DFT results

Within DFT (PBEsol), CsAgPbF6 in P312 is found to have a minimum optical phonon frequency ω_min at the Γ point (imaginary modes negative) of 35.32 cm-1.
Within PET-OMat-S (machine-learned potential), CrFeCoSn in F-43m is found to have a minimum optical phonon frequency ω_min at the Γ point (imaginary modes negative) of 141.9 cm-1.
CrB-type ZrSi ((010) plane strained biaxially by +1%) was studied in HISS, where its minimum optical phonon frequency ω_min at the Γ point (imaginary modes negative) equals 157.9 cm-1.
Within MACE-MPA-0 (machine-learned potential), BaAlAu2Zn in I-4m2 is found to have a minimum optical phonon frequency ω_min at the Γ point (imaginary modes negative) of 57.23 cm-1.
La3CoSb in Pm-3m was studied in DFT (r2SCAN), where its minimum optical phonon frequency ω_min at the Γ point (imaginary modes negative) equals 56.33 cm-1.
TaTiSi2 in Amm2 was studied in DFT (PBEsol), where its minimum optical phonon frequency ω_min at the Γ point (imaginary modes negative) equals 161.3 cm-1, its λ_ep equals 0.450 and its average distance an electron travels between collisions at 300 K equals 5.173 nm.
YNaOS in R-3m (on the lattice of YAgOS) was studied in SevenNet-l3i5 (machine-learned potential), where its minimum optical phonon frequency ω_min at the Γ point (imaginary modes negative) equals 102.0 cm-1.
Within rev-vdW-DF2, MgGeO3 in P21/m is found to have a minimum optical phonon frequency ω_min at the Γ point (imaginary modes negative) of 83.59 cm-1, a directionally averaged lattice thermal conductivity κ_L at 300 K of 17.21 W/(m K) and a lattice thermal conductivity (κ_xx + κ_yy + κ_zz)/3 at 300 K with one isotope per element of 17.75 W/(m K).
In3Ga2P2Sb3 in C2 ((010) plane strained biaxially by +0.8%) was studied in MACE-MPA-0 (machine-learned potential), where its minimum optical phonon frequency ω_min at the Γ point (imaginary modes negative) equals 59.71 cm-1.
Sn3PbSi2 in Imm2 ((100) plane strained biaxially by +2.4%) was studied in PET-OMat-S (machine-learned potential), where its minimum optical phonon frequency ω_min at the Γ point (imaginary modes negative) equals 35.51 cm-1.
Sc4BiSb3Se4 in I4mm was studied in DFT (PBEsol), where its minimum optical phonon frequency ω_min at the Γ point (imaginary modes negative) equals 43.27 cm-1.
WCoPt in Imm2 (+1% uniaxial strain along [010]) was studied in DFT (PBEsol), where its minimum optical phonon frequency ω_min at the Γ point (imaginary modes negative) equals 121.9 cm-1.
Within DFT (r2SCAN), CuS in P6_3mc ((0001) plane strained biaxially by +2.4%) is found to have a minimum optical phonon frequency ω_min at the Γ point (imaginary modes negative) of 21.92 cm-1.
MgCdSSe in P3m1 (at 3 GPa) was studied in DFT (r2SCAN), where its minimum optical phonon frequency ω_min at the Γ point (imaginary modes negative) equals 25.07 cm-1, its average ε_∞ equals 4.824 and its zero-frequency electronic refractive index (directional average) equals 2.196.
ScAlSi in Cmcm was studied in DFT (PBEsol), where its minimum optical phonon frequency ω_min at the Γ point (imaginary modes negative) equals 157.7 cm-1, its λ_ep equals 0.269 and its average distance an electron travels between collisions at 300 K equals 11.63 nm.
TiZrV2N4 in P3m1 was studied in PET-OMat-S (machine-learned potential), where its minimum optical phonon frequency ω_min at the Γ point (imaginary modes negative) equals 143.1 cm-1.
Ba2Ni2In in R-3m (at 1 gigapascals) was studied in PET-OMat-S (machine-learned potential), where its minimum optical phonon frequency ω_min at the Γ point (imaginary modes negative) equals 34.56 cm-1.
Within PET-MAD-S 1.6 (machine-learned potential), Li2InScSe3S in P1 is found to have a minimum optical phonon frequency ω_min at the Γ point (imaginary modes negative) of 72.93 cm-1.
Within hybrid DFT (HSE06), Sc2ZnAl3 in P6_3/mmc is found to have a minimum optical phonon frequency ω_min at the Γ point (imaginary modes negative) of 103.9 cm-1.
ScNb2Mn3 in P4/mmm was studied in MACE-MPA-0 (machine-learned potential), where its minimum optical phonon frequency ω_min at the Γ point (imaginary modes negative) equals 84.35 cm-1.
delafossite CuInO2 in R-3m was studied in hybrid DFT (HSE06), where its minimum optical phonon frequency ω_min at the Γ point (imaginary modes negative) equals 125.9 cm-1.
In2GaNSb2 in P3m1 was studied in DFT (PBEsol), where its minimum optical phonon frequency ω_min at the Γ point (imaginary modes negative) equals 30.00 cm-1.
Within DFT (r2SCAN), HgZnS2 in Pmc21 is found to have a minimum optical phonon frequency ω_min at the Γ point (imaginary modes negative) of 25.01 cm-1, a directionally averaged lattice thermal conductivity κ_L at 300 K of 1.974 W/(m K) and a lattice thermal conductivity (κ_xx + κ_yy + κ_zz)/3 at 300 K with one isotope per element of 2.002 W/(m K).
Within DFT (r2SCAN), zinc-blende AlP in F-43m (+1% uniaxial strain along [110]) is found to have a minimum optical phonon frequency ω_min at the Γ point (imaginary modes negative) of 436.1 cm-1, a directionally averaged lattice thermal conductivity κ_L at 300 K of 107.8 W/(m K) and a lattice thermal conductivity (κ_xx + κ_yy + κ_zz)/3 at 300 K with one isotope per element of 107.8 W/(m K). Measurements on unstrained AlP (zincblende, F-43m) find a thermal conductivity of 90 W/(m K) (298 K).